First-principles data

a shorted capacitor of polar (Pca21) Hf0.5Zr0.5O2 (001) between N-ended MoN(0001) electrodes, 8 cation planes thick, ordered alloy, NiAs-type MoN strained to fit the film, abrupt single-domain model, polarization counted from cubic fluorite / self-consistent HSE06 on r2SCAN+rVV10 geometries (remark: the same calculation in HSE06 missed its lab check; the electrode is strained by up to 8.1%; an electrode reconstructed; a hybrid is unreliable in the metal) / p-type SBH (polarization into the interface): 2.07 eV